Calculations on HfO2–Ta2O5–La2O3 glass (70.1 mol% HfO2, 16.2 mol% Ta2O5, 13.6 mol% La2O3) with r2SCAN+rVV10 (remark: a learned potential made the glass) yield a density of 8.417 g/cm³, a Young's modulus of 115 GPa, a mean coordination of the cations of 6.45, a mean bond length of 2.176 Å and a formation energy of -3.57 eV/atom.
Calculations on amorphous Si45Al37B18 oxynitride with 21% N with r2SCAN+rVV10 (remark: a learned potential made the glass) yield a density of 2.655 g/cm³, a Young's modulus of 112 GPa, a mean coordination of the cations of 3.96, a mean bond length of 1.689 Å and a formation energy of -2.51 eV/atom.
With r2SCAN with HSE06's shift, we obtain for Al2O3–Nb2O5 glass (77 mol% Al2O3, 23 mol% Nb2O5) (remark: a learned potential made the glass) a theoretical Tauc gap of 4.43 eV and a refractive index at 633 nm of 1.845.
Calculations on Ta2O5–Nb2O5 glass (76 mol% Ta2O5, 24 mol% Nb2O5) with r2SCAN with HSE06's shift (remark: a learned potential made the glass) yield a theoretical Tauc gap of 4.30 eV and a refractive index at 633 nm of 2.126.
Calculations on Si16Se84 glass (at.%) with r2SCAN+rVV10 (remark: a learned potential made the glass) yield a density of 3.725 g/cm³, a Young's modulus of 10.7 GPa, a mean coordination of 2.32, a mean bond length of 2.322 Å and a formation energy of -0.150 eV/atom.
Calculations on amorphous Zn62Ga22In16 oxide with r2SCAN+rVV10 (remark: a learned potential made the glass) yield a density of 5.742 g/cm³, a Young's modulus of 95.3 GPa, a mean coordination of the cations of 4.51, a mean bond length of 2.002 Å and a formation energy of -1.70 eV/atom.
Calculations on amorphous Sn65Al19Si16 oxide with DFT (r2SCAN) (remark: a learned potential made the glass) yield a static dielectric constant of 11.7.
With DFT (r2SCAN), we obtain for SnO2–SiO2–In2O3 glass (50.9 mol% SnO2, 33.5 mol% SiO2, 15.6 mol% In2O3) (remark: a learned potential made the glass) a static dielectric constant of 11.2.
With r2SCAN+rVV10, we obtain for HfO2–Sc2O3 glass (78 mol% HfO2, 22 mol% Sc2O3) (remark: a learned potential made the glass) a density of 7.635 g/cm³, a Young's modulus of 137 GPa, a mean coordination of the cations of 6.19, a mean bond length of 2.107 Å and a formation energy of -3.75 eV/atom.
Calculations on Ge24As37Se39 glass (at.%) with r2SCAN+rVV10 (remark: a learned potential made the glass) yield a density of 4.568 g/cm³, a Young's modulus of 24.1 GPa, a mean coordination of 2.86, a mean bond length of 2.441 Å and a formation energy of -0.0573 eV/atom.
With DFT (r2SCAN), we obtain for amorphous Ge22Si8Te63Se7 (remark: a learned potential made the glass) a static dielectric constant of 17.7.
With DFT (r2SCAN), we obtain for TiO2–Ta2O5 glass (90.7 mol% TiO2, 9.3 mol% Ta2O5) (remark: a learned potential made the glass) a static dielectric constant of 30.9.
With DFT (r2SCAN), we obtain for amorphous In56Mg21Ge16Zn7 oxide (remark: a learned potential made the glass) a static dielectric constant of 14.0.
With r2SCAN with HSE06's shift, we obtain for Ge19Se54S27 glass (at.%) (remark: a learned potential made the glass) a refractive index at 1550 nm of 2.323.
With DFT (r2SCAN), we obtain for glassy Co66Nb19Ni15 (at.%) (remark: a learned potential made the glass) a density of 8.927 g/cm³, a mean coordination of 12.5, a mean bond length of 2.587 Å and a formation energy of 0.0559 eV/atom.
With r2SCAN+rVV10, we obtain for amorphous Hf50Y43Si7 oxide (remark: a learned potential made the glass) a density of 6.961 g/cm³, a Young's modulus of 114 GPa, a mean coordination of the cations of 6.06, a mean bond length of 2.162 Å and a formation energy of -3.73 eV/atom.
With DFT (r2SCAN), we obtain for amorphous Hf60Mg40 oxynitride with 16% N (remark: a learned potential made the glass) a static dielectric constant of 17.6.
With r2SCAN+rVV10, we obtain for Si0.6B0.4O0.79N0.67 glass (remark: a learned potential made the glass) a density of 2.335 g/cm³, a Young's modulus of 107 GPa, a mean coordination of the cations of 3.54, a mean bond length of 1.595 Å and a formation energy of -1.88 eV/atom.
With hybrid DFT (HSE06), we obtain for SiO2–La2O3 glass (82.4 mol% SiO2, 17.6 mol% La2O3) (remark: a learned potential made the glass) a theoretical gap with tail states of 5.97 eV.
Calculations on Ga2O3–In2O3–ZnO glass (28.1 mol% Ga2O3, 28.1 mol% In2O3, 43.8 mol% ZnO) with r2SCAN with HSE06's shift (remark: a learned potential made the glass) yield a refractive index at 633 nm of 2.029.
With DFT (r2SCAN), we obtain for amorphous Zn71Si29 oxide (remark: a learned potential made the glass) a static dielectric constant of 9.42.
With r2SCAN+rVV10, we obtain for Hf0.54Al0.32Y0.14O1.24N0.35 glass (remark: a learned potential made the glass) a density of 7.372 g/cm³, a Young's modulus of 150 GPa, a mean coordination of the cations of 5.62, a mean bond length of 2.085 Å and a formation energy of -3.12 eV/atom.
Calculations on amorphous Sb18As16Ga7Se59 with DFT (r2SCAN) (remark: a learned potential made the glass) yield a static dielectric constant of 17.6.
With r2SCAN+rVV10, we obtain for Ta2O5–TiO2–Al2O3–SiO2 glass (22.7 mol% Ta2O5, 44 mol% TiO2, 19.1 mol% Al2O3, 14.2 mol% SiO2) (remark: a learned potential made the glass) a density of 5.132 g/cm³, a Young's modulus of 105 GPa, a mean coordination of the cations of 5.14, a mean bond length of 1.890 Å and a formation energy of -3.13 eV/atom.
Calculations on SiO2–La2O3–ZnO glass (78.9 mol% SiO2, 14.3 mol% La2O3, 6.9 mol% ZnO) with DFT (r2SCAN) (remark: a learned potential made the glass) yield a static dielectric constant of 9.05.
Calculations on In2O3–Ga2O3–Al2O3 glass (79 mol% In2O3, 13 mol% Ga2O3, 8 mol% Al2O3) with r2SCAN with HSE06's shift (remark: a learned potential made the glass) yield a refractive index at 633 nm of 2.086.
Calculations on SiO2–B2O3–ZrO2 glass (66.7 mol% SiO2, 23.5 mol% B2O3, 9.9 mol% ZrO2) with DFT (r2SCAN) (remark: a learned potential made the glass) yield a static dielectric constant of 4.44.
With r2SCAN with HSE06's shift, we obtain for amorphous Si oxynitride with 25% N (remark: a learned potential made the glass) a theoretical Tauc gap of 5.71 eV and a refractive index at 633 nm of 1.589.
With a learned potential, we obtain for Ge8Sb25Se36.9S30.1 glass (at.%) a density of 4.296 g/cm³ and a number density of 34.49 atoms/nm³.
With DFT (r2SCAN), we obtain for ZnO–HfO2–WO3 glass (66 mol% ZnO, 25 mol% HfO2, 9 mol% WO3) (remark: a learned potential made the glass) a static dielectric constant of 15.4.
Calculations on TiO2–Nb2O5–SiO2 glass (80.2 mol% TiO2, 9.9 mol% Nb2O5, 9.9 mol% SiO2) with r2SCAN+rVV10 (remark: a learned potential made the glass) yield a density of 3.944 g/cm³, a Young's modulus of 113 GPa, a mean coordination of the cations of 5.56, a mean bond length of 1.927 Å and a formation energy of -3.16 eV/atom.
With r2SCAN with HSE06's shift, we obtain for amorphous Zn49Sn39Ga12 oxide (remark: a learned potential made the glass) a refractive index at 633 nm of 2.052.